Computed values

Crystal, Method, Remark, Result
"loss of one Cl atom from adsorbed SiHCl2 to the Mo(321) surface, leaving SiHCl* and Cl*", harmonic transition-state theory on rev-vdW-DF2, this method missed its lab check on barriers, "log10 of the forward rate constant in s⁻¹ (200 °C) 12.3; log10 of the forward rate constant in s⁻¹ (300 °C) 12.4; log10 of the forward rate constant in s⁻¹ (400 °C) 12.4; log10 of the backward rate constant in s⁻¹ (300 °C, per site at unit coverages) 2.8"
"loss of one H atom from adsorbed CH3CH(CH3)CH3 to the Ru(10-15) surface, leaving CH3C(CH3)CH3* and H*", harmonic transition-state theory on RPBE//rev-vdW-DF2, "the reactant is unbound in this method, so this means little", log10 of the forward rate constant in s⁻¹ (200 °C) 6.1; log10 of the forward rate constant in s⁻¹ (300 °C) 7.3; log10 of the forward rate constant in s⁻¹ (400 °C) 8.1